| compound | symmetry | system | functional | result | expt. |
|---|---|---|---|---|---|
| NiB4O7 | Cmcm | - | r2SCAN+DMFT at 600 K with no U on the anions, paramagnetic, at long wavelengths | static electronic refractive index (DFT+DMFT) 1.75 | - |
| MgCd3S4 | P-43m | - | MPB, on r2SCAN+rVV10 with the gap of HSE06 | min. pitch of two adjacent waveguides operating at 1550 nm 2024 nm | - |
| CaGdO2 | R-3m | - | r²SCAN | average volume per atom 14.1 Å3/atom | - |
| AgCd2GaSe2S2 | Cm | - | r2SCAN+rVV10 | ΔH_f -0.59 eV per atom | - |
| CuCdAlTe3 | Cm | - | r2SCAN's bands fitted to HSE06's (with spin-orbit coupling) | bandgap of the input band structure (HSE06 with SOC) 1.32 eV | - |
| IrGe | Pnma | - | r2SCAN+rVV10 | D_calc 14.23 g/cc; E_compound − E_competing phases -16 meV/atom; cohesive energy per atom 6.16 eV per atom; N(E_F) 0.51 per eV per atom | - |
| (10-10) Hf5Al3N surface | P6_3/mcm | - | r²SCAN | electron work function 4.64 eV | - |
| Sr2GaNbO6 | I4/m | - | r2SCAN+U | magnetic moment per atom 0.00 Bohr magnetons per atom | - |
| ScMn4Al8 | I4/mmm | - | r²SCAN | shear modulus of elasticity 84 GPa; Young's modulus of elasticity 197 GPa | - |
| Cu2CdIn2S5 | Cm | temperature: 300 | r²SCAN | lattice thermal conductivity along the c axis at room temperature (BTE, r2SCAN) 5.50 W/(m K) | - |
| HgZnBe2Se4 | I-42m | - | r2SCAN+rVV10 | average volume per atom 21.0 Å3/atom | - |
| Ti3ZnO | P4/mbm | - | r²SCAN | average volume per atom 13.6 Å3/atom | - |
| SrLa4Ni6In11 | Cmmm | - | r²SCAN | average volume per atom 22.1 Å3/atom | - |
| 1T-TiTe2 | P-3m1 | - | r2SCAN+rVV10 | plasma frequency for light polarized along a 3.07 eV; unscreened plasma frequency along b 3.07 eV; Drude plasma frequency for E ∥ c 1.87 eV; ω_p (maximum over directions) 3.07 eV | - |
| RbAgZrS3 | Cmcm | - | r2SCAN+rVV10 | shear modulus of elasticity 27 GPa; Young's modulus of elasticity 67 GPa | - |
| α-TiCr2 | - | - | r2SCAN+rVV10 | shear modulus of elasticity 81 GPa; Young's modulus of elasticity 216 GPa | - |
| monoclinic Y2O3 | C2/m | - | PBE0 | ΔH_f -3.69 eV per atom | Y2O3 (Ia-3): formation enthalpy -1907 kJ/mol (298 K) |
| RhSbAs | P2_1/c | - | r2SCAN+rVV10 | average volume per atom 19.6 Å3/atom | - |
| SrRuO4 | I4_1/a | - | HSE06 | calculated E_gap 2.21 eV | - |
| Cd3O2S | Cc | - | perturbation theory (r2SCAN) | electronic dielectric constant supplied to AMSET 6.6 | - |
| K3AuGe4 | Pmmn | - | r²SCAN | bulk modulus K 22 GPa | - |
| (001) Mg2NiNb2O8 surface | C2/c | - | r²SCAN | specific surface energy 1.22 J m-2 | - |
| AgMg2InTe4 | I-42m | carriers: holes | PBEsol, with the gap widened to HSE06's | ε_∞ (scissor-corrected to the HSE06 gap) 6.8; total (electronic + ionic) dielectric constant with the gap shifted to that of HSE06 9.2 | - |
| HfZr9In2 | Pmmm | - | r²SCAN | bulk modulus K 97 GPa | - |